Computed values

formula, symmetry, system, method, result
Ba1 Nb3 O9 Sr2, P3̄m1, -, SevenNet-0 (machine-learned potential), formation energy -2.79 eV/atom
Hg4 Mg1 S5, I4̄m2, -, DFT-PBEsol, formation energy -0.42 eV/atom
Mo1 Se8 W3, Imm2, -2.25% biaxial strain in the (010) plane, PBE+D3(BJ), "energy relative to the unstrained cell 15.38 meV/atom; mean in-plane stress, positive in tension -5.647 GPa"
SnGeO4, I-4m2, -1.2% uniaxial strain along [001], DFT-PBE, volume 12.5 Å³/atom
Mn1 O3 Zn1, R32, -3% biaxial strain in the (0001) plane, DFT (LDA), mean electron effective mass 2.93 m_e
Co1 Cr1 Fe1 Ni1, Pmm2, -, DFT-PBEsol, density of states within about 0.2 eV of the Fermi level 0.975 states/eV per atom; mean Fermi velocity 2.729 10⁵ m/s; spin polarisation near the Fermi level -3.62 %; largest spin moment on one atom 2.133 μB
As1 S1 Sb1 Te2, -, "two-dimensional structure, +1% biaxial strain in its plane", DFT-PBE, mean distance to the nearest neighbour 2.875 Å; height between the outermost atoms 6.605 Å; shortest distance from Sb to its first shell of neighbours 2.911 Å; longest distance from Sb to its first shell of neighbours 2.975 Å
Ba1 O6 Sn1 Sr1 Zr1, F4̄3m, +0.8% biaxial strain in the (001) plane, mBJ, calculated band gap 5.22 eV